- monoclinic SrAs₃ (strontium triarsenide) in C2/m, silicon-for-arsenic substitution (3-fold site), 1 out of 48: r²SCAN+D3(BJ)-ATM mean density of states in a window of roughly ±0.4 eV centred on EF 0.089 states/eV per atom
- Ti2VSn2S10 in C2/m: rVV10 lowest q = 0 optical phonon frequency ν_opt (minus sign if imaginary) 21.87 cm^-1
- trigonal HfCoAl in P31m, zinc-for-cobalt substitution (9-fold site), 1 out of 9: r²SCAN mean density of states in a window of roughly ±0.4 eV centred on EF 0.596 states/eV per atom
- orthorhombic LaCo₂Ga₅ in Immm, (010) surface plane, 13.7 Å thick: PBEsol surface formation energy 1.45 J/m^2